- TaFe4In in F-43m, neutral In-on-Ta antisite, 24-atom cell: DFT-HSE06 average DOS within approximately ±0.4 eV of the Fermi level 0.497 states/eV per atom, near-EF spin polarization -38.74 %, cell spin magnetic moment 39.94 μB, largest on-site spin moment 2.939 μB
- IMg2S2Te5Zn6 in #8, dopant pair: middle: DFT-r2SCAN lattice parameter along the a axis 14.96 Å, lattice parameter b 17.17 Å, length of lattice vector c 8.574 Å, minimum I–I separation 5.773 Å